Simulation summary

- β-Si₃N₄, As at the N position, charge -3, spin 1/2, on the N site with 3 Si at a mean 1.74 Å, about C1 symmetry, nucleus: N with 3 Si at 1.70 to 1.82 Å, 4.11 Å from the atom with the most spin: HSE06 (remark: this charge is never the stable one) smallest-magnitude principal value of the ¹⁴N hyperfine tensor 15.6 MHz, nitrogen-14 hyperfine interaction tensor eigenvalue with the middle absolute value 15.7 MHz, ¹⁴N HFC tensor principal value of greatest magnitude 22.4 MHz, core-polarization contribution to the ¹⁴N isotropic hyperfine coupling constant -1.83 MHz